First-principles data

| formula | space group | method | reflectance (450 nm) [%] | reflectance (550 nm) [%] | reflectance (633 nm) [%] | reflectance (650 nm) [%] |
|---|---|---|---|---|---|---|
| Sc2TaC3 | C2/m | r²SCAN | 40 | 41 | 47 | 48 |